r²SCAN+rVV10 gives polar Pca2₁ Hf<sub>0.5</sub>Zr<sub>0.5</sub>O<sub>2</sub> containing Be on 6.25% of cation sites together with compensating O-site vacancies on 3.12% of O sites (stress-free, one quasi-random Hf15Zr15Be2O62 cell, single domain, axis 1 the long one and 3 along the polarization as counted from fluorite) (remark: not checked against measurements) an elastic constant C44 of 73 GPa, an elastic constant C55 of 68 GPa and an elastic constant C66 of 94 GPa.
r²SCAN+rVV10 predicts that polar orthorhombic Hf<sub>0.25</sub>Zr<sub>0.75</sub>O<sub>2</sub> (space group 29) with a cation-site Ce fraction of 3.12% (stress-free, one quasi-random Zr24Hf7CeO64 cell, single domain, axis 1 the long one and 3 along the polarization as counted from fluorite) (remark: not checked against measurements) has an elastic constant C44 of 89 GPa, an elastic constant C55 of 90 GPa and an elastic constant C66 of 127 GPa.
r²SCAN predicts that Pca2_1 HfO<sub>2</sub>:Zr (50% of cation sites) with the dopants placed in successive adjacent cation planes perpendicular to the polar phase's c axis (stress-free, Hf16Zr16O64 cell, single domain, axis 1 the long one and 3 along the polarization as counted from fluorite) (remark: not checked against measurements) has an elastic constant C44 of 92 GPa, an elastic constant C55 of 89 GPa and an elastic constant C66 of 130 GPa.
GGA-PBEsol gives Pca2₁ HfO<sub>2</sub> with Ba on 6.25% and Mo on 6.25% of the cation sites (stress-free, one quasi-random Hf28Ba2Mo2O64 cell, single domain, axis 1 the long one and 3 along the polarization as counted from fluorite) (remark: not checked against measurements) an elastic constant C44 of 75 GPa, an elastic constant C55 of 65 GPa and an elastic constant C66 of 98 GPa.
GGA-PBEsol gives polar orthorhombic (Pca21) HfO2 with Ca on 3.12% of the cation sites and compensating vacancies on 1.56% of the O sites ((001) film at +1% biaxial strain, one quasi-random Hf31CaO63 cell, single domain, axis 1 the long one and 3 along the polarization as counted from fluorite) (remark: not checked against measurements) an elastic constant C44 of 84 GPa, an elastic constant C55 of 77 GPa and an elastic constant C66 of 112 GPa.
GGA-PBEsol gives polar Pca2₁ ZrO<sub>2</sub> containing Sr on 3.12% of cation sites together with compensating O-site vacancies on 1.56% of O sites ((111) film at -1% biaxial strain, one quasi-random Zr31SrO63 cell, single domain, axis 1 the long one and 3 along the polarization as counted from fluorite) (remark: not checked against measurements) an elastic constant C44 of 80 GPa, an elastic constant C55 of 81 GPa and an elastic constant C66 of 112 GPa.
r²SCAN+rVV10 gives polar orthorhombic Hf<sub>0.5</sub>Zr<sub>0.5</sub>O<sub>2</sub> (space group 29) with a cation-site Ge fraction of 6.25% ((111) film at -1% biaxial strain, one quasi-random Hf15Zr15Ge2O64 cell, single domain, axis 1 the long one and 3 along the polarization as counted from fluorite) (remark: not checked against measurements) an elastic constant C44 of 86 GPa, an elastic constant C55 of 75 GPa and an elastic constant C66 of 118 GPa.
DFT-LDA gives polar Pca2₁ HfO<sub>2</sub> containing Y on 6.25% of cation sites together with compensating O-site vacancies on 1.56% of O sites ((001) film at 0% biaxial strain, one quasi-random Hf30Y2O63 cell, single domain, axis 1 the long one and 3 along the polarization as counted from fluorite) (remark: not checked against measurements) an elastic constant C44 of 90 GPa, an elastic constant C55 of 89 GPa and an elastic constant C66 of 128 GPa.
DFT-LDA predicts that o-HfO<sub>2</sub> (Pca2₁, polar) ((101) film at +1% biaxial strain, single domain, axis 1 the long one and 3 along the polarization as counted from fluorite) (remark: not checked against measurements) has an elastic constant C44 of 93 GPa, an elastic constant C55 of 96 GPa and an elastic constant C66 of 138 GPa.
GGA-PBEsol gives Pca2₁ HfO<sub>2</sub> with La on 6.25% and Mo on 3.12% of the cation sites (stress-free, one quasi-random Hf29La2MoO64 cell, single domain, axis 1 the long one and 3 along the polarization as counted from fluorite) (remark: not checked against measurements) an elastic constant C44 of 84 GPa, an elastic constant C55 of 78 GPa and an elastic constant C66 of 115 GPa.
HSE gives polar Pca2₁ ZrO<sub>2</sub> containing Yb on 12.5% of cation sites together with compensating O-site vacancies on 3.12% of O sites (stress-free, one quasi-random Zr28Yb4O62 cell, single domain, axis 1 the long one and 3 along the polarization as counted from fluorite) (remark: not checked against measurements; the polar phase is strongly distorted) an elastic constant C44 of 55 GPa, an elastic constant C55 of 58 GPa and an elastic constant C66 of 91 GPa.
r²SCAN+rVV10 predicts that polar Pca2₁ HfO<sub>2</sub> containing Er on 6.25% of cation sites together with compensating O-site vacancies on 1.56% of O sites ((111) film at +2% biaxial strain, one quasi-random Hf30Er2O63 cell, single domain, axis 1 the long one and 3 along the polarization as counted from fluorite) (remark: not checked against measurements) has an elastic constant C44 of 84 GPa, an elastic constant C55 of 62 GPa and an elastic constant C66 of 106 GPa.